Computed values

PBE0-D3(BJ)//ωB97X-D3(BJ) gives gaseous B(CF3) (name: (trifluoromethyl)boron) a first vertical ionization energy of 10.14 eV and an adiabatic IE of 9.90 eV.

r2SCAN gives Cu interstitial at the As-core Lomer dislocation in gallium arsenide (space group F-43m) (Burgers vector 1/2⟨110⟩, line along ⟨110⟩, glide plane (001), core structure: 5/7 ring, one defect per 16.0 Å of line) (remark: not checked against measurements; includes the potential of a charged line, which depends on the cell; the crystal between the cell's cores is strongly sheared) an ε(+1/-1) − E_VBM,bulk at the core of 0.31 eV.

harmonic transition-state theory on optB88-vdW//rev-vdW-DF2 predicts that SiF₂(CH₃)₂* dissociation to SiF(CH₃)₂* + F* at the (0001) surface of ruthenium (remark: the same calculation in rev-vdW-DF2 missed its lab check on barriers; DFT didn't follow the whole path) has a log10 of the rate constant of the forward reaction in s⁻¹ at 200 °C of 3.3, a log10 of the rate constant of the forward reaction in s⁻¹ at 300 °C of 4.9, a log10 of the rate constant of the forward reaction in s⁻¹ at 400 °C of 6.0, a lg(k_rev/s⁻¹) at 300 °C, site-normalised, unit coverages of 9.6 and a log10 of the reactive sticking coefficient at 300 °C of -6.8.

LAK with a full core hole on r2SCAN geometries gives an O atom (neighbours Ga at 1.85 Å (which has 4 O), Ga at 1.88 Å (5 O), Zn at 1.94 Å (4 O)) in amorphous InGaZnO₄ cooled from the melt at 3 K/ps (no defects, quench #1, broadening = 1 eV, energy calibrated to expt. ZnO peak) (remark: such values missed their lab check; a learned potential made the glass) a leading-edge position of the O K-edge XAS at σ_abs = 0.25 Mb of 532.76 eV, a center of gravity of the O K-edge absorption from 528 to 548 eV of 538.46 eV, a location of the 1st of 2 maxima in the O K-edge absorption cross-section of 535.1 eV and an O K-edge NEXAFS peak energy (2nd peak out of 2) of 545.1 eV.

DD-RSH-CAM gives Mo substituting for Y in cubic yttrium oxide (8a site, CN = 6 (O), d_avg = 2.28 Å) (remark: less sure for a partly filled d or f shell; the carriers may be the host's own; a charge may not be stable; the host's gap may be too wide) an acceptor ionization energy (−/0) of 6.67 eV and a (−/0) defect level below the bottom of the conduction band of 0.41 eV.

RPBE + harmonic transition-state theory on rescaled r2SCAN geometries and vibrations predicts that an extra H atom in amorphous TiN (mean over cells, no tunneling) (remark: not checked against measurements; for H in metallic glasses such barriers are mostly above the measured ones; a learned potential made the glass; may be off by several orders of magnitude) has a decimal logarithm of diffusivity D in m²·s⁻¹ at T = 25 °C of -36.8, a decimal logarithm of diffusivity D in m²·s⁻¹ at T = 100 °C of -30.7 and a decimal logarithm of diffusivity D in m²·s⁻¹ at T = 400 °C of -19.7.

ωB97M-V//ωB97X-D3(BJ) gives gaseous In(acac)3 (name: tris(acetylacetonato)indium) an energy of the relaxed cation relative to the cation at the neutral geometry of -0.63 eV.

DLPNO-CCSD(T)/CBS//B3LYP-D4 plus ωB97M-V/SMD solvation with no outer waters and a literature proton hydration energy predicts that the reaction [MoO₂(C₃H₃O₄)(OH)(H₂O)](aq) ⇌ [MoO₂(C₃H₂O₄)(OH)(H₂O)]⁻(aq) + H⁺(aq) (ligand, in any protonation state: malonate) (remark: the same calculation in ωB97M-V/SMD missed its lab check; the method's mean absolute error on like measurements is 4.4 log units) has a pK_a at 25 °C of -0.6.

r2SCAN+rVV10//rev-vdW-DF2 predicts that the titanium monosilicide (100) surface (space group Pnma) (outer planes as cut: Ti/Si/Si/Ti at depths of 0.0/0.9/1.4/2.3 Å, axes: 6.5 × 3.6 × 5.0 Å) (remark: not checked against measurements) has a work function Φ of 3.00 eV.

rev-vdW-DF2 gives the fragmentation of adsorbed SiBrCH₃ into CH₃ and SiBr adspecies on Si-terminated t-WSi₂(112) (remark: not checked against measurements) a ΔE of reaction with adsorbates at infinite separation of -0.14 eV.

optB88-vdW//rev-vdW-DF2 predicts that the reaction Al(CH3CH(CH2)CH3)2(Me-amd)* → Al(CH3CH(CH2)CH3)2* + Me-amd* on Al/Rh-terminated RhAl(110) (Me-amd: N,N'-dimethylacetamidinate) (remark: the same calculation in rev-vdW-DF2 missed its lab check) has an Ea from the adsorbed reactant of 0.19 eV and a transition-state energy referenced to the vapour-phase reactant of -1.91 eV.

r2SCAN+rVV10 predicts that Mo-site Mg in free-standing 2H-MoTe₂ single layer (remark: such values missed their lab check) has a (0/+) defect level above the top of the valence band of -0.15 eV, a donor ionization energy (0/+) of 1.32 eV, a (+1/0) charge transition level relative to the vacuum level of -5.22 eV, an acceptor ionization energy (−/0) of 0.48 eV, a (−/0) defect level below the bottom of the conduction band of 0.69 eV and a (0/-1) charge transition level relative to the vacuum level of -4.59 eV.

ωB97M-V//r2SCAN+rVV10 gives the reaction Al(C2H5)2* + F* + Zn(C2H5)2(g) → Al(C2H5)3* + ZnF(C2H5)(g) at the added Al atom (originally bonded to 5 F) on α-AlF₃(01-12) with one extra AlF₃ formula unit (1.92 nm² supercell) (remark: not checked against measurements; a state may be metastable) a reaction energy of ligand uptake of 1.69 eV.

B2GP-PLYP-D3(BJ)//ωB97X-D3(BJ) gives F⁺ fragment ion production via e⁻ + TeF₄ → TeF₃ + F⁺ + 2e⁻ in the gas phase (remark: not checked against measurements) a 0 K thermochemical threshold energy of 21.67 eV.

ωB97M-V//ωB97X-D3(BJ) gives gaseous W(CO)4(CNMe)⁻ (anion of: tetracarbonyl(methyl isocyanide)tungsten) a spin degeneracy of the electronic ground state of 2.

DD-PBE0 on HSE06 geometries gives Al substituting for Ga complexed with interstitial N in wurtzite gallium nitride (charge 0, spin 1/2, about C1 symmetry, nucleus: Ga with 4 N at 1.91 to 1.95 Å, 5.38 Å from the atom with the most spin) (remark: the isotropic part lacks core polarization) an A_iso(⁶⁹Ga) of 8.78 MHz and a b(⁶⁹Ga) (axial hf term, A∥ = a + 2b) of 1.05 MHz.